Simulation summary

At the r²SCAN on r²SCAN+rVV10 geometries level, a surface Zr atom (bonded to 6 O, and to O of the adsorbate; 1.3 Å below the adsorbate-free surface's top heavy atom) beside intact adsorbed AlMe2(OiPr) on clean monoclinic ZrO2(-111) surface (surface coverage 0.75 nm⁻²) shows a Bader charge of Zr (ground state) of 2.66 e and a Bader charge of Zr (with the core hole, counting its charge) of 2.71 e.
At the HISS level, the N_O–H_i center in ZnO (zinc oxide) (M_tot = 1 μ_B at q = +1, M_tot = 0 μ_B at q = 0, metastable state at q = 0) (remark: such values missed their lab check) shows a vertical emission energy if radiative (electron capture at charge +1) of 1.13 eV, a vertical photoionization energy (electron release from charge 0) of 3.40 eV, a vertical emission energy if radiative (hole capture at charge 0) of 0.06 eV and a vertical photoionization energy (hole release from charge +1) of 2.33 eV.
According to RPBE//r²SCAN+rVV10, a neutral Se atom on Ge's site in 2×2 adatom structure of clean Ge(111) (surface supercell of 1.66 nm²) (remark: r2SCAN+rVV10 missed its lab check; includes a rearrangement of the surface) has a segregation energy from the sixth atomic layer to the top atomic layer (a site that bears an adatom) (negative if favourable) of -1.58 eV.
At the r²SCAN on r²SCAN+rVV10 geometries level, a C atom (in C5H13AlO; bonded to H, O and 2 C) of reacted AlMe2(OiPr) (turned into C5H14AlO2 (with OH from the slab, on Si)) on (OH + H)/Si0.5Ge0.5(100) (Si–OH and Ge–H on each dimer, alternate sides of the row) (surface coverage 0.82 nm⁻²) (remark: one random arrangement of the alloy; other products may be lower; less sure, as electrons probably drifted into a level that the hole pulls down) shows a Bader charge of C (with the core hole, counting its charge) of -0.65 e and an adsorbate's gain of Bader electrons with the core hole (which overstates the charge transfer) of 0.20.
According to G₀W₀@r²SCAN + r²SCAN relaxation energies, the point defect Re_C in orthorhombic Si2CN4 (silicon carbodiimide nitride) (Aea2, No. 41) (remark: spin-orbit coupling matters here, and is left out; less sure for a partly filled d or f shell; an unsure finite-size correction; the carriers may be the host's own; a charge may not be stable; the host's gap may be too narrow; not converged with the cell's size; not checked against measurements) has a transition level above valence band (+3/+2) of 0.86 eV and a transition level above valence band (-2/-3) of 5.47 eV.
According to binary-encounter-Bethe (BEB) theory on G0W0 levels//ωB97X-D3(BJ), gaseous CHI (name: iodomethylene) (remark: not checked against measurements; a ground state's spin is unsure) has an electron energy at the peak of the ionization cross section of 59 eV.
According to r²SCAN on HSE06 geometries, a defect pair of substitutional B on the Si site and substitutional vanadium on the Si site in 4H-silicon carbide (4H polytype, charge -1, spin 1/2, on the hexagonal site of Si and the quasi-cubic site of Si, about C1 symmetry, nucleus: Si with 4 C at 1.87 to 1.90 Å, 3.2 Å from the atom with the most spin) (remark: the isotropic part lacks core polarization) has an isotropic ²⁹Si hyperfine coupling a of -31.8 MHz and an axial ²⁹Si hyperfine coupling b (A∥ = a + 2b) of -1.84 MHz.
According to r2SCAN, the Te_Si–V_Si center in Si (silicon) (energetically preferred configuration in each charge state) (remark: the spin is unsure) has a lowest principal value of the elastic dipole (positive if it expands the crystal) (charge 0) of -3.6 eV, a middle principal value of the elastic dipole (positive if it expands the crystal) (charge 0) of -3.6 eV and a highest principal value of the elastic dipole (positive if it expands the crystal) (charge 0) of 1.8 eV.